First-principles data

r2SCAN+rVV10 predicts that EtOH adsorbed on bare bixbyite In2O3(111) (coverage 0.56 per nm², intact) has a shortest bond from adsorbate O to surface In of 2.36 Å, a shortest hydrogen-to-acceptor distance, O-H···O, with the H from the adsorbate of 1.73 Å, a largest change in oxygen-hydrogen bond length on adsorption of 0.040 Å and a largest change in carbon-oxygen bond length on adsorption of 0.013 Å.